[CCSD(T)//ωB97X-D3(BJ)] RhCl₃ + In(CH₃)₃ → Rh(CH₃)Cl₂ + In(CH₃)₂Cl (gas-phase ligand exchange) (remark: not checked against measurements; a ground state's spin is unsure; a large T1 diagnostic): reaction enthalpy at 298 K = -154.9 kJ/mol
[r2SCAN ΔSCF on r2SCAN+rVV10 geometries] α-cristobalite SiO2(101) with 4.9 single silanols per nm², C atom (in C10H10Y; bonded to H, 2 C and Y; one of 10 alike) of the adsorbed product of the step O-H* + YCp3 → O-Y(C5H5)2* + CpH, coverage 0.61 per nm² (remark: its lab check passed, but had no case like this; the product may have lower forms): core-level C 1s binding energy (from the vacuum level of the adsorbate-free surface, calibrated to one measured line) = 289.33 eV
[binary-encounter-Bethe (BEB) theory on G0W0 levels//ωB97X-D3(BJ)] gaseous Al(vinyl)Cl, name: chloro(vinyl)aluminium (remark: not checked against measurements): total electron-impact ionization cross section at 10 eV = 0.279 Å², total electron-impact ionization cross section at 12 eV = 0.814 Å², total electron-impact ionization cross section at 15 eV = 2.57 Å², total electron-impact ionization cross section at 20 eV = 5.50 Å², total electron-impact ionization cross section at 30 eV = 9.25 Å², total electron-impact ionization cross section at 50 eV = 11.8 Å²
[r2SCAN+rVV10] Ir(111) with no preadsorbed species, band of the symmetric C-H stretch of CH2 bonded to C and Zn (one mode per cell) at the reacting site before the step ZnEt* → Zn* + Et* (earlier: ZnEt2 dissociates at its bond to Et), cell area 1.0 nm² (remark: such values missed their lab check in r2SCAN+rVV10; noisy force constants): harmonic wavenumber = 3019 cm-1, anharmonic wavenumber (Morse estimate) = 2887 cm-1, harmonic wavenumber with D in place of H = 2192 cm-1
[r²SCAN] a-GaZnO (Ga:Zn = 1:1), O atom (bonded to 1 Ga and 2 Zn at 1.84 to 2.01 Å), pristine, quenched model 6 (remark: such values missed their lab check; a learned potential made the glass): quadrupole coupling C_Q of ¹⁷O = 2.51 MHz, field-gradient asymmetry η = 0.77
[CCSD(T)//ωB97X-D3(BJ)] gas-phase formation of In(NH₂)₂F and HF from In(NH₂)F₂ and NH₃ by protonolysis: reaction enthalpy at 298 K = 35.4 kJ/mol
[HSE] baddeleyite (ZrO₂), C_O–Nb_Zr complex, ground-state configuration in each charge state (remark: not checked against measurements): relaxation volume (charge -2, Fermi level at the valence band top) = 4.1 Å³, relaxation volume (charge -2, Fermi level at the conduction band bottom) = 5.2 Å³
[one-shot HSE06 on r2SCAN+rVV10 orbitals and geometries] a free-standing (101) film of 6 cation layers cut from tetragonal (P42/nmc) ZrO2, indexed on a 3.6 × 3.6 × 5.2 Å cell, bare, doped with 1 Y for Zr and 1 interstitial H per 45 Å² cell, dopants in the outermost cation layer (remark: not checked against measurements; the k-mesh can miss a band edge): ionisation energy (face near the dopants) = 6.62 eV, ionisation energy (far face) = 7.89 eV, electron affinity (face near the dopants) = 1.16 eV, electron affinity (far face) = 2.43 eV, calculated band gap (counting any surface states) = 5.46 eV
[optB88-vdW//rev-vdW-DF2] reaction Rh(C2H4)2(acac)* → Rh(C2H4)(acac)* + C2H4* on Rh(111) precovered with 10.2 H per nm², 1.57 nm² cell, acac: acetylacetonate (remark: the same calculation in rev-vdW-DF2 missed its lab check on clean surfaces' barriers; DFT didn't follow the whole path): activation barrier from the adsorbed reactant = 0.50 eV, energy of the transition state relative to the gas-phase reactant = -1.67 eV
[r2SCAN with a full core hole] a-InGaO (In:Ga = 1:2), O atom (neighbours Ga at 1.86 Å (which has 4 O), Ga at 1.87 Å (3 O), In at 2.27 Å (6 O); 2.2 Å from the defect) at an O vacancy (charge 0; the missing O was bonded to 1 In and 2 Ga; nearest metals Ga at 1.2 Å, In at 2.2 Å, Ga at 2.6 Å, Ga at 2.8 Å and Ga at 3.5 Å), 1 eV smearing, energy calibration from the experimental ZnO peak position (remark: such values missed their lab check; a learned potential made the glass): onset of the O K-edge absorption (where the cross-section reaches 0.25 Mb) = 531.87 eV, centroid of the O K-edge absorption (over 528 to 548 eV) = 538.39 eV, peak energy of the O K-edge absorption (1st of 3 peaks) = 533.3 eV, peak energy of the O K-edge absorption (2nd of 3 peaks) = 535.3 eV, peak energy of the O K-edge absorption (3rd of 3 peaks) = 539.4 eV
[r2SCAN+rVV10 on rev-vdW-DF2 geometries] bare (111)-oriented platinum surface, ordered monolayer of the phosphonic acid C10H6F17O3P (R-PO(OH)2 → RPO3H* + ½ H2, R = 1H,1H,2H,2H-perfluorodecyl), packing density 3 molecules/nm², 1 per supercell (remark: this kind of calculation missed its lab check; such changes were mostly too negative): change in work function on coating = -0.11 eV
[r2SCAN+rVV10] monolayer In₂S₂Se in the α-In₂Se₃ structure with atomic sequence S–In–Se–In–S from bottom to top, coherent P → −P switching at fixed lattice parameters, from the state with the 4-fold metal below and 6-fold above, s the all-atom path length (remark: not checked against measurements): electrostatic potential step at s = 0.3 Å (vacuum above minus below) = -1.45 V, electrostatic potential step at s = 0.61 Å (vacuum above minus below) = -1.40 V, electrostatic potential step at s = 0.97 Å (vacuum above minus below) = -1.26 V, electrostatic potential step at s = 1.24 Å (vacuum above minus below) = -1.11 V, electrostatic potential step at s = 1.56 Å (vacuum above minus below) = -0.88 V, electrostatic potential step at s = 1.88 Å (vacuum above minus below) = -0.60 V
[HSE06 ΔSCF on r2SCAN+rVV10 geometries] hydroxylated α-Al2O3(0001), with 15.3 bridging OH per nm², surface O atom (bonded to H and 2 Al, and to Fe of the adsorbate; donating 2 H bonds to O; 0.1 Å above the adsorbate-free surface's top heavy atom) beside the adsorbed product of the step Fe(CO)5 → Fe(CO)4* + CO, coverage 0.73 per nm² (remark: its lab check passed, but had no case like this; the product may have lower forms; less sure, as electrons probably drifted into a level that the hole pulls down): core-level O 1s binding energy (from the vacuum level of the adsorbate-free surface, calibrated to one measured line) = 535.77 eV, core-level O 1s binding-energy shift (relative to the substrate's own line) = 1.61 eV
[B3LYP-D4/C-PCM with no outer waters] aqueous [AsO(PO4)(OH)]³⁻, trigonal pyramidal, singlet, ligand bound by 1 phosphoryl O; ligand, in any protonation state: phosphate: bond length from As to the ligand's phosphoryl O = 1.904 Å, bond length from As to oxo = 1.697 Å, bond length from As to hydroxide = 1.868 Å
[optB88-vdW on rev-vdW-DF2 geometries] bare (111)-oriented gold surface, ordered monolayer of the alcohol C4H10O (R-OH → RO* + ½ H2, R = butyl), packing density 4.58 molecules/nm², 1 per supercell (remark: this kind of calculation missed its lab check; such changes were mostly too negative; noisy by about 0.05 eV; without the herringbone reconstruction): change in work function on coating = -0.87 eV
[ωB97X-D3(BJ) (ωB97X-V for some structures)] an intermediate of the gas-phase ligand exchange WO(CH3)3F + Al(CH3)3 → WO(CH3)4 + Al(CH3)2F, singlet, with both the old and the new bonds: entropy at 298 K and 1 bar relative to the separated reactants = -214.9 J/(mol K)